* Ni1 Pd2 Sn4 in C2/m: PBEsol E_form -0.39 eV atom⁻¹
* Mo1 Pd1 S4 in P2₁/c: mBEEF E_form -0.24 eV atom⁻¹